1. C4H7I2NS2 (Cc), at 5 GPa: r2SCAN+D3(BJ) longest I bond length in the first coordination shell 3.006 angstrom, ΔV/V_0 -19.46 %
2. F5 I1 (Cmc2₁), at 1 GPa: HSE06+D3 longest I bond length in the first coordination shell 1.918 angstrom, ΔV/V_0 -7.798 %